Computed values

According to r2SCAN, tetragonal Ti₃MnIr₂ [P4/mmm, #123] has an interband part of Im ε(ω) at a photon energy of 3 eV of 23 and an interband part of Im ε(ω) at a photon energy of 5 eV of 15.
At the r2SCAN level, hexagonal Nb₄C₂BiS [P6̄m2, #187] shows an interband part of Im ε(ω) at a photon energy of 0.5 eV of 58, an interband part of Im ε(ω) at a photon energy of 0.75 eV of 58, an interband part of Im ε(ω) at a photon energy of 1 eV of 59, an interband part of Im ε(ω) at a photon energy of 1.25 eV of 40, an interband part of Im ε(ω) at a photon energy of 1.5 eV of 38 and an interband part of Im ε(ω) at a photon energy of 2 eV of 20.
At the r2SCAN level, Ba2CoIrGa6 [R-3m] shows an interband part of Im ε(ω) at a photon energy of 3 eV of 18 and an interband part of Im ε(ω) at a photon energy of 5 eV of 6.4.
According to r2SCAN, CaAuIn [P-62m] has an interband part of Im ε(ω) at a photon energy of 3 eV of 8.3 and an interband part of Im ε(ω) at a photon energy of 5 eV of 4.8.
At the r2SCAN level, C14 NbFe₂ shows an interband part of Im ε(ω) at a photon energy of 0.5 eV of 85, an interband part of Im ε(ω) at a photon energy of 0.75 eV of 59, an interband part of Im ε(ω) at a photon energy of 1 eV of 39, an interband part of Im ε(ω) at a photon energy of 1.25 eV of 39, an interband part of Im ε(ω) at a photon energy of 1.5 eV of 34 and an interband part of Im ε(ω) at a photon energy of 2 eV of 34.
According to r2SCAN, SrMgAu2Ga [I-4m2] has an interband part of Im ε(ω) at a photon energy of 0.5 eV of 94, an interband part of Im ε(ω) at a photon energy of 0.75 eV of 40, an interband part of Im ε(ω) at a photon energy of 1 eV of 36, an interband part of Im ε(ω) at a photon energy of 1.25 eV of 28, an interband part of Im ε(ω) at a photon energy of 1.5 eV of 21 and an interband part of Im ε(ω) at a photon energy of 2 eV of 10.
According to r2SCAN, cubic NpRh₃ [Pm3̄m, #221] has an interband part of Im ε(ω) at a photon energy of 3 eV of 16 and an interband part of Im ε(ω) at a photon energy of 5 eV of 14.
At the r2SCAN level, monoclinic LaNi₂Sn₂ [P2₁/m, #11] shows an interband part of Im ε(ω) at a photon energy of 0.5 eV of 64, an interband part of Im ε(ω) at a photon energy of 0.75 eV of 38, an interband part of Im ε(ω) at a photon energy of 1 eV of 26, an interband part of Im ε(ω) at a photon energy of 1.25 eV of 20, an interband part of Im ε(ω) at a photon energy of 1.5 eV of 15 and an interband part of Im ε(ω) at a photon energy of 2 eV of 12.
At the r2SCAN level, hexagonal Ti₄GaC₂Bi [P6̄m2, #187] shows an interband part of Im ε(ω) at a photon energy of 0.5 eV of 68, an interband part of Im ε(ω) at a photon energy of 0.75 eV of 46, an interband part of Im ε(ω) at a photon energy of 1 eV of 32, an interband part of Im ε(ω) at a photon energy of 1.25 eV of 25, an interband part of Im ε(ω) at a photon energy of 1.5 eV of 23 and an interband part of Im ε(ω) at a photon energy of 2 eV of 18.
According to r2SCAN, TaPd4Cu3 [I4/mmm] has an interband part of Im ε(ω) at a photon energy of 3 eV of 18 and an interband part of Im ε(ω) at a photon energy of 5 eV of 6.8.
At the r2SCAN level, orthorhombic Ba₂RhAu [Amm2, #38] shows an interband part of Im ε(ω) at a photon energy of 3 eV of 9.5 and an interband part of Im ε(ω) at a photon energy of 5 eV of 4.1.
According to r2SCAN, rhombohedral Cu₆In [R3̄, #148] has an interband part of Im ε(ω) at a photon energy of 0.5 eV of 98, an interband part of Im ε(ω) at a photon energy of 0.75 eV of 28, an interband part of Im ε(ω) at a photon energy of 1 eV of 16, an interband part of Im ε(ω) at a photon energy of 1.25 eV of 9.4, an interband part of Im ε(ω) at a photon energy of 1.5 eV of 5.7 and an interband part of Im ε(ω) at a photon energy of 2 eV of 5.5.